Calculated properties

At the r²SCAN with HSE06 band edges level, interstitial molybdenum in cubic ordered In$_{0.25}$Al$_{0.75}$P (P$\bar{4}$3m) (an ordered alloy) (remark: a lower state may be missing) shows a zero phonon line (hole capture at charge 0) of 1.26 eV, a relaxation energy (hole capture at charge 0) of 0.18 eV, a mean phonon energy (hole capture at charge 0) of 38 meV, a lower bound on the Huang Rhys factor (hole capture at charge 0) of 4.7, a classical barrier to nonradiative capture (hole capture at charge 0) of 1.64 eV and an emission width at 300 K (hole capture at charge 0) of 0.25 eV.
According to DFT-HSE06, bismuth incorporated on the aluminum sublattice in tetragonal ordered In$_{0.5}$Al$_{0.5}$P (P$\bar{4}$m2) has a zero phonon line (electron capture at charge +1) of 1.35 eV, a relaxation energy (electron capture at charge +1) of 0.19 eV, a mean phonon energy (electron capture at charge +1) of 39 meV, a lower bound on the Huang Rhys factor (electron capture at charge +1) of 4.8, a classical barrier to nonradiative capture (electron capture at charge +1) of 1.81 eV and an emission peak if radiative (electron capture at charge +1) of 1.17 eV.